Crystal	Symmetry	Functional	⟨ε2^inter⟩ (λ = 800–2500 nm)	Mean absorption cross section per unit volume of a small sphere in water at wavelengths from 700 to 1350 nm [μm² per μm³]	Mean absorption cross section per unit volume of a small sphere in water at wavelengths from 400 to 700 nm [μm² per μm³]
Ti2TaAlC2	P63/mmc	r2SCAN meta-GGA	31.4	4.8	13.4
PdTe₄	Pmna	r2SCAN meta-GGA	43.7	3.7	14.7
Ti4CN3	R-3m	r2SCAN meta-GGA	16.3	5.7	28.4
Fe13Ge2	P-1	r2SCAN meta-GGA	41.0	5.3	15.9